We ran DFT (PBEsol) on the (100) surface of Pb2AuI7 [P-1, triclinic] (17.3 Å thin film) and found that its VBM depth below vacuum is 5.8 eV. When Ca2La2Ag8Si7Ge [Cm] (middle pair) is calculated with HISS (remark: doubtful: it includes the strain energy of another functional's geometry), the pair interaction energy E_int (negative values indicate attraction) is -0.005 eV. When the (010) surface of strontium zincate [Pna21, orthorhombic] (10.8 Å thin film) is calculated with DFT (PBEsol), the electron affinity χ is 2.1 eV. We ran DFT-LDA on the point defect Ga(Pb) in CsAgPbF6 [P312, trigonal] (dopant: Ga, 25%) and found that its net spin magnetisation per cell is 1 μ_B and its highest spin moment of any atom is 0.259 μ_B. We ran r2SCAN meta-GGA on the (10-10) surface of SrAu4CuGa2 [R-3m, rhombohedral] (3.8 Å thin film) and found that its theoretical energy gap is 0.0 eV. When the (11-20) surface of WC-type ruthenium monoboride (7.1 Å thin film) is calculated with WC (remark: doubtful: it includes the strain energy of another functional's geometry), the E_surf is 3.4 J/m². We ran HLE17 on the point defect Ag(Pt) in Sr2PtH4 [I4/mmm, tetragonal] (1/5 substitution) and found that its theoretical largest energy gap near the Fermi level is 1.811 eV and its theoretical E_gap (HOMO-LUMO) is 0.000 eV. We ran DFT (PBEsol) on the point defect V(Si)^× (next to 4 Hf, 1 Si and 4 Ta) in Hf2Ta3Si4 [P21/c, monoclinic] (36-atom cell, μi = μi(pure element)) and found that its E_form is 2.8 eV. When the point defect H(i)^× in LuPb2SbO6 [C2/m, monoclinic] (30-atom cell, μi = μi(pure element)) is calculated with r2SCAN meta-GGA (remark: doubtful: the cell's symmetry or starting geometry may have kept it from a lower structure), the E_form is 2.6 eV. When TaMn2Ge [P4/mmm, tetragonal] is calculated with DFT (PBEsol), the a-axis lattice constant is 4.086 Å and the lattice constant c is 3.069 Å. When the (010) surface of Au6Ag2Ge [Cmmm, orthorhombic] (7.0 Å thin film) is calculated with DFT (PBEsol), the theoretical energy gap is 0.0 eV. We ran rev-vdW-DF2 on the (10-10) surface of Ag3CuIn3 [P63/mmc, hexagonal] (14.4 Å thin film) and found that its theoretical energy gap is 0.0 eV. When the point defect Fe(Rh) in TiIr6Rh [Fm-3m, cubic] (1/4 substitution) is calculated with DFT (PBEsol) (remark: doubtful), the substitution energy E_sub is -0.1 eV. When the point defect Fe(Mn) in manganese ditelluride [P-3m1, trigonal] (1/9 substitution) is calculated with HSE06 hybrid DFT, the highest spin moment of any atom is 4.014 μ_B. We ran HSE06 hybrid DFT on Zn substituting for Cu in CuInTe2 [I-42d] (1 in 8) and found that its substitution energy E_sub is 0.6 eV. We ran r2SCAN+SOC on the (001) surface of Y2GaTe [Cmcm, orthorhombic] (8.2 Å thin film) and found that its vacuum work function is 3.2 eV.